Calculated properties

Calculations on BaPt2Sn (Pmmn) with r2SCAN yield a crystallographic density D_x of 10.33 g/cc, an energy of cohesion of 4.99 eV/atom and an electronic DOS g(E_F) of 0.413 per eV per atom.
With HSE06, we obtain for Mg2NiW2TeO12 (P2/c, #13) a crystallographic density D_x of 6.73 g/cc and an energy above the lowest-energy combination of other phases of -4 meV/atom.
With r²SCAN+rVV10, we obtain for ordered Cs0.5Rb0.5SnI2Br (P21, #4) a crystallographic density D_x of 4.42 g/cc and an energy of cohesion of 2.86 eV/atom.
With r²SCAN+rVV10, we obtain for CsBaTa3Ru8In2Sn5 (Pmm2, #25) a crystallographic density D_x of 8.86 g/cc, an energy above the lowest-energy combination of other phases of 80 meV/atom, an energy of cohesion of 5.55 eV/atom and an electronic DOS g(E_F) of 0.22 per eV per atom.
Calculations on KLaF4 (Pnma) with r2SCAN yield a crystallographic density D_x of 4.45 g/cc, an energy above the lowest-energy combination of other phases of -37 meV/atom and an energy of cohesion of 5.41 eV/atom.
Calculations on KBa2IrO6 (P21/c) with r2SCAN yield a crystallographic density D_x of 6.15 g/cc, an energy above the lowest-energy combination of other phases of 12 meV/atom and an energy of cohesion of 4.81 eV/atom.
With HSEsol, we obtain for Pb7Al16CrSe16S16 (P2, #3) a crystallographic density D_x of 4.62 g/cc and an energy above the lowest-energy combination of other phases of 32 meV/atom.
Calculations on ordered ScGa0.5Al0.5Te3 (P21/m, #11) with r2SCAN yield a crystallographic density D_x of 4.83 g/cc, an energy above the lowest-energy combination of other phases of -11 meV/atom and an energy of cohesion of 3.79 eV/atom.